crystal & system & theory & remark & result \\
\hline
InGaZnO$_{4}$ quenched into the amorphous state at 270 K ps⁻¹ & Zn atom (neighbours O at 1.92, 1.96, 2.00 and 2.33 Å; nearest metal Zn at 2.93 Å; 1.73 Å from the defect) at an O vacancy (charge +1; the missing O was bonded to 1 In and 2 Zn; nearest metals Zn at 1.7 Å, In at 1.9 Å, Zn at 2.3 Å, In at 3.3 Å and Zn at 3.3 Å) & r2SCAN & not checked against measurements; a learned potential made the glass; it may ionize in a larger cell; the isotropic part lacks core polarization; this form is never the stable one in HSE06 & A$_{iso}$(⁶⁷Zn) 53.9 MHz; principal ⁶⁷Zn hyperfine coupling constant of smallest magnitude 48.7 MHz; intermediate-magnitude principal value of the ⁶⁷Zn hyperfine tensor 51.1 MHz; ⁶⁷Zn hyperfine coupling A$_{zz}$ (largest-magnitude principal value) 61.8 MHz \\
isolated S⁰–Kr⁰ atom pair & lowest electronic state found, head-on collision, vs. center-of-mass energy & scalar-relativistic LDA & not checked against measurements & minimum interatomic separation R$_{min}$ in a collision at 1000 eV 0.523 Å; minimum interatomic separation R$_{min}$ in a collision at 3000 eV 0.3464 Å \\
amorphous SiO2 & one CO2 molecule, at one cell's bottleneck, in a ring of 9 Si and 9 O atoms, centred 2.4 Å from the nearest atom of the undisturbed glass, closest contact C to O 2.53 Å & r2SCAN on r2SCAN+rVV10 geometries & not checked against measurements; a learned potential made the glass & permeation barrier (highest point on the lowest-barrier path through the glass, relative to the free gas) 0.19 eV; bottleneck energy of the easiest diffusion path through the glass, relative to the most stable site 0.40 eV \\
the reaction COH* → CO* + H* on Co/Si-terminated CoSi(100) & - & RPBE//rev-vdW-DF2 & the saddle has no imaginary mode on a rigid slab; the saddle is mainly another motion than the bond's breaking & reaction barrier measured from the adsorbed reactant 0.27 eV \\
α-PbO$_{2}$-type (TiO$_{2}$)_16 cell with Y occupying 1 and Ta occupying 1 of the Ti positions & relaxed to zero stress, lowest-energy configuration sampled & PBEsol & the same calculation in r2SCAN+rVV10 missed its lab check; the rutile cell can't hold a distortion that may lower it; these methods wrongly put other TiO2 phases below rutile; the α-PbO2-type cell's phonons weren't tested & energy relative to rutile -43.7 meV per formula unit \\
gaseous SiCl3 & name: silicon trichloride & B2GP-PLYP-D3(BJ)//ωB97X-D3(BJ) & - & AIE 7.83 eV; AEA 2.85 eV \\
bond scission of adsorbed CHCHC that gives CCHC* and H* on rhodium (111) & - & optB88-vdW//rev-vdW-DF2 & the same calculation in rev-vdW-DF2 missed its lab check & reaction barrier measured from the adsorbed reactant 0.84 eV \\
0°-aligned HfSe$_{2}$ van der Waals bilayer with no lateral offset (AbC AbC) & site letters run upward through the stack, cations lowercase and anions uppercase & optB86b-vdW & not checked against measurements & valence band edge referenced to the upper vacuum level -5.590 eV; conduction band minimum relative to the top vacuum level -5.181 eV \\
polar orthorhombic (Pca21) ZrO2 with Ge on 6.25% of the cation sites & (111) film at 0% biaxial strain, one quasi-random Zr30Ge2O64 cell, lowest unconstrained path found for polarization reversal in 32 formula units & HSE06 on r2SCAN+rVV10 geometries & not checked against measurements; the path passes a structure below both polar states & polarization reversal barrier 5.9 meV per formula unit \\
non-crystalline Si$_{3}$N$_{4}$ with 4.3 surface NH$_{2}$ and 4.3 surface NH per square nanometer & reaction [C7H5O2]* + MoCl5 → Cl* + [C7H5O2]MoCl4 at a full inhibitor layer of benzoic acid (bound by PhCOOH + NH2* → C7H5O2* + NH3; 4.3 per nm²), lateral cell area 1.16 nm², under 10 Pa of gas & transition-state theory on optB88-vdW//r2SCAN+rVV10 & not checked against measurements; from a constrained structure, not a true saddle; its edge-sharing tetrahedra may be unusually reactive; one patch of a glass that a learned potential made; the slab has a lower form; with estimated vibrations & log10(k/s⁻¹) from the adsorbed state at 400 °C -21.1 \\
gas-phase dissociative electron attachment e⁻ + Si2Me6 → SiMe3⁻ + SiMe3 & - & r2SCAN-D4//ωB97X-D3(BJ) & not checked against measurements & thermodynamic threshold energy at 0 K 2.45 eV \\
O-vacancy defect near the interface of an amorphous HfO$_{2}$ film on amorphous Al$_{2}$O$_{3}$ & distance to interface 2 = 0.5 Å, in a-Al$_{2}$O$_{3}$, nearest neighbors 2 × Al, 1 × Hf & HSE06 & one site in one model; this method missed its lab check & one third of the trace of the 177Hf hyperfine tensor A, atom with the most spin, charge state -1 -10.0 MHz \\